Task: estimate the ωB97M-V/SMD//B3LYP-D4 result for the aqueous oxidation of the Si-Si bond of Si(SiH3)F2-SiH3 (a cluster model of silicon) by H2O2 (2 further explicit waters, etchant at 1 mol/L, multistep oxidation) (remark: this method missed its lab check).
Answer: gas-phase electronic energy term in the Gibbs free energy barrier ΔG‡ at 25 °C 72.7 kJ/mol, implicit solvation contribution to the free energy barrier at 25 °C -53.9 kJ/mol, ΔZPE‡ at 25 °C -2.5 kJ/mol, thermal correction to ΔH‡ at 25 °C (ZPE not included) -2.7 kJ/mol and −TΔS‡ at 25 °C 56.0 kJ/mol